Simulation summary

Compound; Space group; Functional; Mean density of states in a window of roughly ±0.4 eV centred on EF [states/eV per atom]
GeSi7C7Sn; Cm; DFT-LDA; 0.078